We ran r²SCAN on Eu1 F1 Mo1 O4 in P2₁/c (remark: without LO-TO splitting) and found that its maximum zone-center phonon frequency (no LO-TO splitting) is 976 cm^-1.
We ran r²SCAN on Ag1 Cu4 Er1 in F4̄3m and found that its Er RMS displacement per axis at 0 K is 0.033 angstrom, its Cu RMS displacement per axis at 0 K is 0.043 angstrom and its Ag RMS displacement per axis at 0 K is 0.040 angstrom.
When zirconium(IV) nitride in Fd3̄m (T = 600 K) is calculated with r²SCAN, the κL is 4.5 W/mK, the lattice contribution to thermal conductivity in the isotopically pure limit is 4.5 W/mK, the polycrystalline lattice thermal conductivity (100 nm grain size) is 3.3 W/mK, the phonon thermal diffusivity is 1.6 mm²/s, the volumetric heat capacity at constant volume is 2.82 MJ/(m³ K) and the anharmonic linewidth/frequency (heat-capacity-weighted, %) is 6.8.
When strontium metaphosphate in P2₁/c is calculated with r²SCAN, the vibrational free energy at 50 K is 93 meV/atom, the vibrational free energy at 100 K is 91 meV/atom, the vibrational free energy at 200 K is 82 meV/atom, the vibrational free energy at 298 K is 67 meV/atom, the vibrational free energy at 600 K is -12 meV/atom and the vibrational free energy at 1000 K is -167 meV/atom.